Simulation summary

| crystal | symmetry | functional | L* | a* | CIE 1976 b* coordinate | CIELAB chroma C* |
|---|---|---|---|---|---|---|
| RuRhAl₂ | P4/mmm, No. 123 | r²SCAN | 71 | 3 | 1 | 3 |
| OsSe₂ | Pa-3, No. 205 | r²SCAN | 74 | -3 | 1 | 3 |
| Y6AgS4 | Cmcm | r²SCAN | 75 | 6 | 19 | 20 |
| Ba₂ZnGe₂ | C2/m, No. 12 | r²SCAN | 77 | 1 | 0.00 | 1 |
| ScTiSi | P-62m, No. 189 | r²SCAN | 74 | -1 | -3 | 3 |
| Y2Pt4ZnSn3 | P-4m2 | r²SCAN | 71 | 7 | 5 | 9 |
| BiInSbO6 | P42nm | r²SCAN | 48 | -1 | 7 | 7 |
| Y₃AgGa₂ | P4/mmm, No. 123 | r²SCAN | 82 | 1 | -1 | 1 |